Calculated properties

PBEsol predicts that the (001) face of gold diantimonide (Pa-3, #205) (13.3 Å thick film) has a surface energy of 0.5 J m-2.
PBE gives the (010) face of GaSc2N3 (Immm, #71) (6.7 Å thick film) (remark: doubtful: it includes the strain energy of another functional's geometry) a surface energy of 0.9 J m-2.
PBEsol gives the (100) face of theta-aluminum oxide (17.3 Å thick film) a surface energy of 0.8 J m-2. Experimentally, Al2O3 (phase not stated) has a mean surface energy of 0.905 J/m² (face).
r2SCAN gives the (100) face of D0a Ni3Nb (6.3 Å thick film) a surface energy of 2.3 J m-2.
PBEsol gives the (11-20) face of Al2AsSb (R3m, #160) (10.5 Å thick film) a surface energy of 0.6 J m-2.
PBE gives the (010) face of W3Ge2Si4 (Fmm2, #42) (13.8 Å thick film) (remark: doubtful: it includes the strain energy of another functional's geometry) a surface energy of 1.9 J m-2.
PBEsol predicts that the (0001) face of Fe3Mo (P6_3/mmc, #194) (4.0 Å thick film) has a surface energy of 3.0 J m-2.
r2SCAN predicts that the (11-20) face of AlGaN2 (P3m1, #156) (6.3 Å thick film) has a surface energy of 2.2 J m-2.
PBEsol gives the (110) face of Al2NiRu (P4/mmm, #123) (8.4 Å thick film) a surface energy of 2.2 J m-2.
r2SCAN predicts that the (11-20) face of silver tantalate (R-3c, #167) (8.2 Å thick film) (remark: doubtful: it includes the strain energy of another functional's geometry) has a surface energy of 1.2 J m-2.
LAK predicts that the (100) face of titanium dioxide-B (11.6 Å thick film) (remark: doubtful: it includes the strain energy of another functional's geometry) has a surface energy of 1.6 J m-2. Measurements on TiO2 (rutile, P42/mnm) find a mean surface energy of 2.2 J/m² (calorimetry).
MS2 predicts that the (11-20) face of LGSe (R3m, #160) (4.1 Å thick film) (remark: doubtful: it includes the strain energy of another functional's geometry) has a surface energy of 0.2 J m-2.